Simulation summary

| Crystal | Symmetry | Theory | Result |
|---|---|---|---|
| PdPtGaAl | P21 | DFT-r2SCAN | theoretical band gap Eg 0.0 eV |
| LiInO2 | C2/m | DFT-r2SCAN | rigidity modulus 65 GPa; modulus of elasticity 165 GPa |